monoclinic Tl2PuGeTe4 [P2/m, #10]; r²SCAN+rVV10; Tl 6s electron count per atom (filled states) 1.9; occupied Tl 6s band center relative to the Fermi level -4.79 eV; Tl 6p electron count per atom (filled states) 1.1; Pu 6d electron count per atom (filled states) 2.4; Pu 5f electron count per atom (filled states) 5.2; occupied Pu 5f band center relative to the Fermi level -1.45 eV
trigonal HfNb3Zn8 [P3m1, #156]; r²SCAN; Hf 5d electron count per atom (filled states) 3.6; occupied Hf 5d band center relative to the Fermi level -1.88 eV; Nb 4d electron count per atom (filled states) 4.8; occupied Nb 4d band center relative to the Fermi level -1.52 eV; Zn 3d electron count per atom (filled states) 9.9; occupied Zn 3d band center relative to the Fermi level -7.39 eV
hexagonal Y3Mg3PdSi2 [P-62m, #189]; r²SCAN; Y 4d electron count per atom (filled states) 2.2; occupied Y 4d band center relative to the Fermi level -1.96 eV; Pd 4d electron count per atom (filled states) 9.5; occupied Pd 4d band center relative to the Fermi level -3.21 eV; Si 3p electron count per atom (filled states) 3.6; occupied Si 3p band center relative to the Fermi level -2.23 eV
tetragonal ZnRuTeO6 [P4_2nm, #102]; r²SCAN; Zn 3d electron count per atom (filled states) 9.9; occupied Zn 3d band center relative to the valence band maximum -4.91 eV; Ru 4d electron count per atom (filled states) 5.8; occupied Ru 4d band center relative to the valence band maximum -3.34 eV; Te 5s electron count per atom (filled states) 0.8; occupied Te 5s band center relative to the valence band maximum -10.76 eV
monoclinic Sr8Ga3N8 [C2/m, #12]; r²SCAN; Ga 4s electron count per atom (filled states) 0.9; occupied Ga 4s band center relative to the Fermi level -7.98 eV; Ga 4p electron count per atom (filled states) 1.3; occupied Ga 4p band center relative to the Fermi level -3.61 eV; N 2p electron count per atom (filled states) 4.5; occupied N 2p band center relative to the Fermi level -2.80 eV
orthorhombic Sc4N2Te3 [Pnma, #62]; r²SCAN; Sc 3d electron count per atom (filled states) 1.5; occupied Sc 3d band center relative to the valence band maximum -2.75 eV; N 2p electron count per atom (filled states) 4.2; occupied N 2p band center relative to the valence band maximum -3.11 eV; Te 5s electron count per atom (filled states) 1.8; occupied Te 5s band center relative to the valence band maximum -10.69 eV
PtRh5Se8 [F-43m]; r²SCAN; Pt 5d electron count per atom (filled states) 8.8; occupied Pt 5d band center relative to the Fermi level -3.17 eV; Rh 4d electron count per atom (filled states) 8.0; occupied Rh 4d band center relative to the Fermi level -2.69 eV; Se 4p electron count per atom (filled states) 4.2; occupied Se 4p band center relative to the Fermi level -4.17 eV
RbErP2O7 [P21/c]; r²SCAN; O 2p electron count per atom (filled states) 5.0; occupied O 2p band center relative to the valence band maximum -2.53 eV
tetragonal La2MnPd3Ge4 [P-4m2, #115]; r²SCAN; Pd 4d electron count per atom (filled states) 9.2; occupied Pd 4d band center relative to the Fermi level -3.62 eV; Ge 4s electron count per atom (filled states) 1.4; occupied Ge 4s band center relative to the Fermi level -8.69 eV; Ge 4p electron count per atom (filled states) 2.9; occupied Ge 4p band center relative to the Fermi level -2.94 eV
Ca2RhF8 [C2/m]; r²SCAN; Rh 4d electron count per atom (filled states) 6.6; occupied Rh 4d band center relative to the valence band maximum -3.35 eV; F 2p electron count per atom (filled states) 5.6; occupied F 2p band center relative to the valence band maximum -3.28 eV
triclinic C13H10Cl2O3S [P-1, #2]; r²SCAN+rVV10; C 2p electron count per atom (filled states) 2.8; occupied C 2p band center relative to the valence band maximum -4.39 eV; H 1s electron count per atom (filled states) 0.7; occupied H 1s band center relative to the valence band maximum -5.17 eV; O 2p electron count per atom (filled states) 4.6; occupied O 2p band center relative to the valence band maximum -3.88 eV
Heusler Ni2ZrGa; r²SCAN; Ni 3d electron count per atom (filled states) 8.8; occupied Ni 3d band center relative to the Fermi level -2.13 eV; Zr 4d electron count per atom (filled states) 3.2; occupied Zr 4d band center relative to the Fermi level -2.95 eV; Ga 4s electron count per atom (filled states) 1.2; occupied Ga 4s band center relative to the Fermi level -7.50 eV
antiperovskite Mn3PdN; r²SCAN; Mn 3d electron count per atom (filled states) 5.5; occupied Mn 3d band center relative to the Fermi level -3.32 eV; Pd 4d electron count per atom (filled states) 9.4; occupied Pd 4d band center relative to the Fermi level -3.24 eV; N 2p electron count per atom (filled states) 4.4; occupied N 2p band center relative to the Fermi level -6.17 eV
rhombohedral CaPd(BO3)2 [R-3, #148]; r²SCAN; Pd 4d electron count per atom (filled states) 7.9; occupied Pd 4d band center relative to the valence band maximum -3.39 eV; B 2p electron count per atom (filled states) 1.0; occupied B 2p band center relative to the valence band maximum -4.64 eV; O 2p electron count per atom (filled states) 4.9; occupied O 2p band center relative to the valence band maximum -3.11 eV
monoclinic P3TeO9 [Cc, #9]; r²SCAN; O 2p electron count per atom (filled states) 4.8; occupied O 2p band center relative to the valence band maximum -4.76 eV
trigonal CdSb2O6 [P-31m, #162]; r²SCAN; O 2p electron count per atom (filled states) 5.1; occupied O 2p band center relative to the valence band maximum -2.09 eV
antiperovskite Mn3PtN [Pm-3m, #221]; r²SCAN; Mn 3d electron count per atom (filled states) 5.4; occupied Mn 3d band center relative to the Fermi level -3.44 eV; Pt 5d electron count per atom (filled states) 9.2; occupied Pt 5d band center relative to the Fermi level -3.49 eV; N 2p electron count per atom (filled states) 4.4; occupied N 2p band center relative to the Fermi level -6.21 eV
orthorhombic BaMgMnTe3 [Cmcm, #63]; r²SCAN+rVV10; Ba 5p electron count per atom (filled states) 6.0; occupied Ba 5p band center relative to the valence band maximum -13.18 eV; Mn 3d electron count per atom (filled states) 5.5; occupied Mn 3d band center relative to the valence band maximum -2.86 eV; Te 5s electron count per atom (filled states) 1.9; occupied Te 5s band center relative to the valence band maximum -10.38 eV
orthorhombic TlCuSb2S4 [Cmcm, #63]; r²SCAN; Tl 6s electron count per atom (filled states) 1.9; occupied Tl 6s band center relative to the valence band maximum -4.84 eV; Tl 6p electron count per atom (filled states) 0.9; Cu 3d electron count per atom (filled states) 9.7; occupied Cu 3d band center relative to the valence band maximum -1.96 eV; Sb 5s electron count per atom (filled states) 1.9
tetragonal MnFeTe2 [P-4m2, #115]; r²SCAN+rVV10; Te 5p electron count per atom (filled states) 4.6; occupied Te 5p band center relative to the valence band maximum -2.72 eV
monoclinic La2Pt6P [C2/m, #12]; r²SCAN; P 3p electron count per atom (filled states) 3.4; occupied P 3p band center relative to the Fermi level -5.46 eV
C14H24Cl2N4O10 [P-1]; r²SCAN+rVV10; C 2p electron count per atom (filled states) 2.8; occupied C 2p band center relative to the valence band maximum -4.33 eV; H 1s electron count per atom (filled states) 0.6; occupied H 1s band center relative to the valence band maximum -5.36 eV; O 2p electron count per atom (filled states) 4.8; occupied O 2p band center relative to the valence band maximum -2.81 eV
monoclinic Al(SH)Se [Cm, #8]; r²SCAN+rVV10; Al 3p electron count per atom (filled states) 1.6; H 1s electron count per atom (filled states) 0.5; occupied H 1s band center relative to the valence band maximum -5.08 eV; Se 4p electron count per atom (filled states) 4.6; occupied Se 4p band center relative to the valence band maximum -3.13 eV; S 3p electron count per atom (filled states) 4.6
rhombohedral YSc3Rh4 [R-3m, #166]; r²SCAN; Y 4d electron count per atom (filled states) 2.1; occupied Y 4d band center relative to the Fermi level -2.88 eV; Sc 3d electron count per atom (filled states) 1.7; occupied Sc 3d band center relative to the Fermi level -2.64 eV; Rh 4d electron count per atom (filled states) 8.4; occupied Rh 4d band center relative to the Fermi level -2.84 eV
trigonal TlSrLaBr6 [P-31c, #163]; r²SCAN+rVV10; Br 4p electron count per atom (filled states) 5.5; occupied Br 4p band center relative to the valence band maximum -1.62 eV
monoclinic Gd3Y13O24 [C2, #5]; r²SCAN; Gd 5d electron count per atom (filled states) 1.2; occupied Gd 5d band center relative to the valence band maximum -2.03 eV; Gd 4f electron count per atom (filled states) 7.1; occupied Gd 4f band center relative to the valence band maximum -1.75 eV; Y 4d electron count per atom (filled states) 1.2; occupied Y 4d band center relative to the valence band maximum -2.01 eV
tetragonal Sr2NiIr3Si4 [P-4m2, #115]; r²SCAN; Ni 3d electron count per atom (filled states) 8.9; occupied Ni 3d band center relative to the Fermi level -2.30 eV; Ir 5d electron count per atom (filled states) 8.2; occupied Ir 5d band center relative to the Fermi level -3.33 eV; Si 3p electron count per atom (filled states) 2.9; occupied Si 3p band center relative to the Fermi level -3.93 eV
tetragonal CrMn3Ni12 [P4/mmm, #123]; r²SCAN; Cr 3d electron count per atom (filled states) 5.2; occupied Cr 3d band center relative to the Fermi level -2.14 eV; Mn 3d electron count per atom (filled states) 5.7; occupied Mn 3d band center relative to the Fermi level -2.54 eV; Ni 3d electron count per atom (filled states) 8.8; occupied Ni 3d band center relative to the Fermi level -2.16 eV
tetragonal Pd7AuSb2 [I4/mmm, #139]; r²SCAN; Sb 5p electron count per atom (filled states) 3.2; occupied Sb 5p band center relative to the Fermi level -4.36 eV
cubic Zr3Ag [Pm-3n, #223]; r²SCAN; Zr 4d electron count per atom (filled states) 3.1; occupied Zr 4d band center relative to the Fermi level -1.16 eV; Ag 4d electron count per atom (filled states) 9.6; occupied Ag 4d band center relative to the Fermi level -5.12 eV
monoclinic Sr2Bi2O2Se3 [C2/m, #12]; r²SCAN; Bi 6s electron count per atom (filled states) 1.8; occupied Bi 6s band center relative to the valence band maximum -9.98 eV; Bi 6p electron count per atom (filled states) 1.8; occupied Bi 6p band center relative to the valence band maximum -3.71 eV; O 2p electron count per atom (filled states) 5.2; occupied O 2p band center relative to the valence band maximum -3.02 eV
hexagonal Eu3WO6(BO3) [P6_3, #173]; r²SCAN; Eu 5d electron count per atom (filled states) 1.1; occupied Eu 5d band center relative to the valence band maximum -3.21 eV; Eu 4f electron count per atom (filled states) 6.2; occupied Eu 4f band center relative to the valence band maximum -0.95 eV; W 5d electron count per atom (filled states) 3.0; occupied W 5d band center relative to the valence band maximum -4.72 eV